1. partially F-terminated AlN(0001) (three F to every four top Al atoms), surface Al atom (bonded to F and 3 N; 1.7 Å below the adsorbate-free surface's top heavy atom; one of 3 alike) beside intact adsorbed acetylacetone (enol), coverage = 1.00/nm2: r2SCAN+rVV10 (remark: the slab has an unscreened polarization field; a bond of the surface opens) internuclear distance of the aluminum-fluorine bond 1.66 Å, shortest Al–N bond 1.90 Å, maximum bond distance r$_{max}$(Al–N) 1.91 Å